First-principles data

S substituting for O near the interface of amorphous HfO2 on single-layer MoS2, 6.0 Å deep in the a-HfO2 layer measured from interface 1, bonded to 3 Hf by HISS (remark: one site in one model; a metastable level in HSE06; the same calculation in HSE06 missed its lab check) → transition level above valence band of monolayer MoS2 (+2/+1) 1.78 eV, transition level above valence band of monolayer MoS2 (+1/0) 0.53 eV